Calculated properties

SnB2O3F2 (P31m) by r²SCAN+rVV10 => nearest-neighbour bond length d(B–F) 1.42 angstrom, nearest-neighbour bond length d(B–O) 1.47 angstrom, nearest-neighbour bond length d(Sn–O) 2.27 angstrom
Hf4C3 (R-3m) by r2SCAN meta-GGA => nearest-neighbour bond length d(Hf–C) 2.24 angstrom
Mg2V2O7 (magnesium pyrovanadate) (C2/c) by r2SCAN meta-GGA => nearest-neighbour bond length d(V–O) 1.65 angstrom, nearest-neighbour bond length d(Mg–O) 1.98 angstrom
La6Cu6O17 (C2/m) by r2SCAN meta-GGA => nearest-neighbour bond length d(Cu–O) 1.82 angstrom, nearest-neighbour bond length d(La–O) 2.38 angstrom
LiScO2 (I41/amd) by r2SCAN meta-GGA => nearest-neighbour bond length d(Li–O) 2.10 angstrom, nearest-neighbour bond length d(Sc–O) 2.10 angstrom
Li2Fe3SnO8 (Cc) by r²SCAN+U => nearest-neighbour bond length d(Li–O) 1.81 angstrom, nearest-neighbour bond length d(Fe–O) 1.86 angstrom, nearest-neighbour bond length d(Sn–O) 2.03 angstrom
Co2GeO4 (cobalt orthogermanate) (R-3m) by r²SCAN+U => nearest-neighbour bond length d(Ge–O) 1.77 angstrom, nearest-neighbour bond length d(Co–O) 2.09 angstrom
KNiP3O9 (R3) by r²SCAN+U => nearest-neighbour bond length d(P–O) 1.49 angstrom, nearest-neighbour bond length d(Ni–O) 2.06 angstrom, nearest-neighbour bond length d(K–O) 2.75 angstrom
CsMgBr3 (caesium magnesium bromide) (P63/mmc) by r²SCAN+rVV10 => nearest-neighbour bond length d(Mg–Br) 2.66 angstrom, nearest-neighbour bond length d(Cs–Br) 3.78 angstrom
BaMnF5 (P212121) by r²SCAN+U => nearest-neighbour bond length d(Mn–F) 1.84 angstrom, nearest-neighbour bond length d(Ba–F) 2.63 angstrom
NiPSe3 (C2/m) by r²SCAN+rVV10 => minimum P–P interatomic distance 2.19 angstrom, nearest-neighbour bond length d(P–Se) 2.20 angstrom, nearest-neighbour bond length d(Ni–Se) 2.55 angstrom
InOCl (indium oxide chloride) (Pmmn) by r²SCAN+rVV10 => nearest-neighbour bond length d(In–O) 2.13 angstrom, nearest-neighbour bond length d(In–Cl) 2.52 angstrom
paradamite (Zn2(AsO4)(OH)) by r2SCAN meta-GGA => nearest-neighbour bond length d(H–O) 0.97 angstrom, nearest-neighbour bond length d(As–O) 1.68 angstrom, nearest-neighbour bond length d(Zn–O) 1.96 angstrom
Ag2MgSiS4 (I-42m) by r2SCAN meta-GGA => nearest-neighbour bond length d(Si–S) 2.14 angstrom, nearest-neighbour bond length d(Mg–S) 2.48 angstrom, nearest-neighbour bond length d(Ag–S) 2.54 angstrom
Sc2C (discandium carbide) (P-3m1) by r2SCAN meta-GGA => nearest-neighbour bond length d(Sc–C) 2.28 angstrom
Ba2PrSbO6 (Fm-3m) by r2SCAN meta-GGA => nearest-neighbour bond length d(Sb–O) 1.99 angstrom, nearest-neighbour bond length d(Pr–O) 2.33 angstrom, nearest-neighbour bond length d(Ba–O) 3.06 angstrom
Ag2MgO4 (I41/a) by r2SCAN meta-GGA => nearest-neighbour bond length d(Ag–O) 1.99 angstrom, nearest-neighbour bond length d(Mg–O) 2.15 angstrom
Na5Er4Si4O16F (I-4) by r2SCAN meta-GGA => nearest-neighbour bond length d(Si–O) 1.62 angstrom, nearest-neighbour bond length d(Er–O) 2.23 angstrom, nearest-neighbour bond length d(Na–O) 2.30 angstrom, nearest-neighbour bond length d(Er–F) 2.46 angstrom
Ruddlesden–Popper Cs2SnI2Cl2 (I4/mmm) by r²SCAN+rVV10 => nearest-neighbour bond length d(Sn–Cl) 2.78 angstrom, nearest-neighbour bond length d(Sn–I) 3.16 angstrom, nearest-neighbour bond length d(Cs–Cl) 3.69 angstrom
Ba3Er2O5Cl2 (I4/mmm) by r2SCAN meta-GGA => nearest-neighbour bond length d(Er–O) 2.10 angstrom, nearest-neighbour bond length d(Ba–O) 2.73 angstrom, nearest-neighbour bond length d(Er–Cl) 2.98 angstrom
C4H3AgN2O (P21/c) by r²SCAN+rVV10 => nearest-neighbour bond length d(C–H) 1.08 angstrom, nearest-neighbour bond length d(C–O) 1.25 angstrom, nearest-neighbour bond length d(C–N) 1.33 angstrom, nearest-neighbour bond length d(Ag–N) 2.18 angstrom
La2GeO4(CO3) (P-1) by r2SCAN meta-GGA => nearest-neighbour bond length d(C–O) 1.28 angstrom, nearest-neighbour bond length d(Ge–O) 1.73 angstrom, nearest-neighbour bond length d(La–O) 2.43 angstrom
CaCdGe (P-62m) by r2SCAN meta-GGA => nearest-neighbour bond length d(Cd–Ge) 2.77 angstrom, nearest-neighbour bond length d(Ca–Ge) 3.06 angstrom
Sn2GeF8 (C2/m) by r²SCAN+rVV10 => nearest-neighbour bond length d(Ge–F) 1.80 angstrom, nearest-neighbour bond length d(Sn–F) 2.09 angstrom
tetragonal yttrium dicarbide by r2SCAN meta-GGA => minimum C–C interatomic distance 1.29 angstrom, nearest-neighbour bond length d(Y–C) 2.45 angstrom
MgZn2(AsO4)2 (P21/c) by r2SCAN meta-GGA => nearest-neighbour bond length d(As–O) 1.68 angstrom, nearest-neighbour bond length d(Zn–O) 1.96 angstrom, nearest-neighbour bond length d(Mg–O) 2.02 angstrom
InMo6S8 (R-3) by r2SCAN meta-GGA => nearest-neighbour bond length d(Mo–S) 2.40 angstrom, nearest-neighbour bond length d(In–S) 2.53 angstrom
ZnScCrS4 (Imma) by r2SCAN meta-GGA => nearest-neighbour bond length d(Zn–S) 2.32 angstrom, nearest-neighbour bond length d(Cr–S) 2.43 angstrom, nearest-neighbour bond length d(Sc–S) 2.54 angstrom
Bi2Te3 (dibismuth tritelluride) (R3m) by r²SCAN+rVV10 => nearest-neighbour bond length d(Bi–Te) 3.05 angstrom
ordered FeSe0.5S0.5 (P4mm) by r²SCAN+rVV10 => nearest-neighbour bond length d(Fe–S) 2.29 angstrom, nearest-neighbour bond length d(Fe–Se) 2.42 angstrom
lanthanum ytterbium oxide perovskite by r2SCAN meta-GGA => nearest-neighbour bond length d(Yb–O) 2.20 angstrom, nearest-neighbour bond length d(La–O) 2.38 angstrom
HgCdSe2 (P3m1) by r²SCAN+rVV10 => nearest-neighbour bond length d(Cd–Se) 2.64 angstrom, nearest-neighbour bond length d(Hg–Se) 2.66 angstrom